First-principles data

Zr4CoAg (P4/mmm), V_Ag^0 center, 24-atom host supercell; r²SCAN; mean outward NN displacement Δr around the defect -0.020 Å; largest host-atom relaxation distance 0.034 Å
LaFeSnN (P4/nmm); GGA-PBEsol; mean atomic volume 17.8 Å^3/atom
Fe3Co2Ni3 (P4mm); HSE; total magnetic moment per atom 1.82 Bohr magnetons per atom
Ti2PdSi2 (P4/mbm); DFT-LDA; density of states within about 0.4 eV of the Fermi energy 0.606 states/eV per atom